Calculated properties

Within r2SCAN+rVV10, initially bare GaN(10-10), after replacing 4.1 N per nm² by 3 F each (0.99 nm² cell) is found to have a ΔE$_{vac}$ vs. the unmodified surface (referenced to the potential deep in the slab) of 2.49 eV.